Computed values

We ran PBE+D3(BJ) on CuPt-ordered GaInP₂ (+1.5% (0001) biaxial strain) and found that its mean electron mass is 0.07 m_e. Experimentally, GaInP2 (partially ordered, R3m) has an electron mass of 0.08 m_e (film, from linear shift of interface free-electron to acceptor line in GaAs/GaInP2 heterostructure, magneto-photoluminescence).
When CSi11 [P3m1] is calculated with PBEsol, the density of states within about 0.4 eV of the Fermi level is 0.088 states/eV per atom.
We ran PBE on Ni₃Y₂PCl [R3m] (+2% [0001] uniaxial strain, lateral dimensions fixed) and found that its mean distance to the nearest neighbour is 2.400 Å, its shortest distance from Y to its first shell of neighbours is 2.728 Å and its longest distance from Y to its first shell of neighbours is 3.204 Å.
When Hg₄STe₂Se [Pmm2] is calculated with r2SCAN, the theoretical band gap is 0.00 eV.
When AlScCdTe₄ [I4̄] is calculated with r2SCAN, the volume is 35.0 Å³/atom.
When VTiO₄ [Pmmm] (-1.5% (001) biaxial strain) is calculated with PBEsol, the net moment is 0.17 μB/atom.
When BiLiS₂ [Amm2] is calculated with vdW-DF-C09, the energy of formation is -0.77 eV/atom.
When NaCuH2S2 [Pccm] is calculated with r2SCAN, the longest distance from S to its first shell of neighbours is 1.353 Å.
When GeSi₃O₈ [C2/m] (+2% (100) biaxial strain) is calculated with rigid-ion Morse (force field), the volume is 8.8 Å³/atom.
We ran PBE on B2 RhTi [Pm3̄m] and found that its density is 8.325 g/cm³, its mean distance to the nearest neighbour is 2.693 Å, its lattice constant a is 3.110 Å and its mean distance from the Ti site to its 8 nearest neighbours is 2.693 Å. In the lab, RhTi (Pm-3m) shows a = 3.126 Å (CsCl type, 1273 K, X-ray diffraction). In the lab, RhTi (phase not stated) shows a density of 8.31 g/cm³.
We ran PBE on WHfO₅ [Pmn2₁] and found that its mean electron mass is 0.76 m_e.
We ran SevenNet-0 (machine-learned potential) on PbSrHfZrO6 [F-43m] and found that its lowest optical phonon at the zone centre (negative if imaginary) is -165.7 cm⁻¹.
When VZrHfN₃ [P3̄m1] is calculated with MACE-MPA-0 (machine-learned potential), the bulk modulus is 253 GPa.
When AlCo [Cm] is calculated with PBEsol, the density of states within about 0.2 eV of the Fermi level is 0.842 states/eV per atom, the spin polarisation near the Fermi level is -28.67 % and the largest spin moment on one atom is 0.656 μB.
When AlV₂Ti₂N₃ [P6₃mc] (at a pressure of 4 GPa) is calculated with PBE, the theoretical band gap is 0.00 eV.
We ran MACE-MPA-0 (machine-learned potential) on BiRh₂Zr₂Sb [R3m] and found that its volume is 21.6 Å³/atom.
We ran r2SCAN on SnInPd₃Ni₃ [Pmm2] and found that its volume is 15.8 Å³/atom.
When a 2D sheet of Sn₄S₃Se is calculated with r2SCAN+rVV10 (remark: doubtful), the ionization energy is 4.47 eV.
When MoZrO₅ [I4mm] is calculated with PBEsol (remark: doubtful), the mean electron mass is 0.42 m_e.
When Si₂GeSn [P3m1] ((0001)-plane biaxial strain: +3%, cell clamped out of plane) is calculated with r2SCAN (remark: without LO-TO splitting), the top optical phonon is 369 cm-1.
We ran r2SCAN on AlInGe [P6₃/mmc] (remark: doubtful) and found that its density of states within about 0.2 eV of the Fermi level is 0.399 states/eV per atom.
We ran HSE06@PBE on Ga₄TeSe₃ [P3m1] (at a pressure of 4 GPa) and found that its theoretical band gap is 0.87 eV.
We ran PBE on HfZrO4 [I41/a] and found that its density is 8.075 g/cm³, its mean distance to the nearest neighbour is 2.074 Å, its lattice constant a is 5.108 Å, its lattice constant c is 10.52 Å and its mean distance from the Zr site to its 4 nearest neighbours is 2.073 Å.
When Sn₂AlAgLa₄ [C2/m] is calculated with PBEsol, the energy of formation is -0.55 eV/atom.